Simulation summary

With HSE06 on r²SCAN geometries, we obtain for an O atom (bonded to 2 Ga and 1 Zn; 2.67 Å from the defect) at an O vacancy (charge 0; the missing O was bonded to 2 Ga and 1 Zn; nearest metals Ga at 1.6 Å, Ga at 1.6 Å, Zn at 2.3 Å, Ga at 2.9 Å and Ga at 3.2 Å) in amorphous ternary oxide containing gallium and zinc in a mole ratio of 5 to 1 (remark: such values missed their lab check; a learned potential made the glass) a C_Q(¹⁷O) of 5.89 MHz.